Simulation summary

Compound	Case	Theory	Remark	Effective coordination number of Li	Maximum displacement d_max of Li from its ideal site [Å]	Mean bond distance around La [Å]	min. La bond length [Å]	Effective coordination number of La	Maximum displacement d_max of La from its ideal site [Å]
(La, Li) co-doped BaTiO3 perovskite (1 La and 1 Li on Ba sites per 8 f.u.)	lowest-energy configuration in the search, zero-stress geometry, symmetry P4mm	r²SCAN+rVV10	not checked against measurements	4	1.14	2.708	2.634	11.6	0.13